Computed values

Ba$_{2}$SrZr$_{3}$O$_{9}$ (space group P6$_{3}$/mmc)
functional: MACE-MPA-0 (machine-learned potential)
remark: doubtful: the cell and its end members may not have kept one structure
ΔH$_{mix}$ relative to BaZrO$_{3}$ (P63/mmc) and SrZrO$_{3}$ (P63/mmc): 8.949 meV/atom

BaSr5Zr6O18 (space group P-6m2)
functional: DFT (PBEsol)
remark: doubtful: the cell and its end members may not have kept one structure
ΔH$_{mix}$ relative to BaZrO$_{3}$ (P63/mmc) and SrZrO$_{3}$ (P63/mmc): -0.636 meV/atom

BaSrZr$_{2}$O$_{6}$ (space group P-6m2)
functional: optB86b-vdW
remark: doubtful: it includes the strain energy of another functional's geometry
ΔH$_{mix}$ relative to BaZrO$_{3}$ (P63/mmc) and SrZrO$_{3}$ (P63/mmc): 3.875 meV/atom